Simulation summary

Calculations on monoclinic Ni6Cu4AlGa [C2/m] with HISS (remark: doubtful: it includes the strain energy of another functional's geometry) yield a ΔH_mix relative to Ni3Cu2Ga (P-3m1) and Ni3Cu2Al (P-3m1) of -0.086 meV per atom.